DFT results

When Pt3Rh5 intermetallic (I4/mmm, tetragonal) is calculated with PBEsol, the density of states N(E) averaged over approximately EF ± 0.4 eV is 1.515 states/eV per atom. When the point defect Sr_La in LaHg2 intermetallic (P6/mmm, hexagonal) (under -3% of biaxial strain in the (0001) plane, 1 in 12) is calculated with r2SCAN, the density of states N(E) averaged over approximately EF ± 0.4 eV is 0.702 states/eV per atom.